Calculated properties

[DFT (r2SCAN)] Pd₈Sn₂As [P4/mmm]: density = 10.89 g/cm³, energy above competing phases = -5 meV/atom, cohesive energy = 4.33 eV/atom, states at Fermi level = 0.41 per eV per atom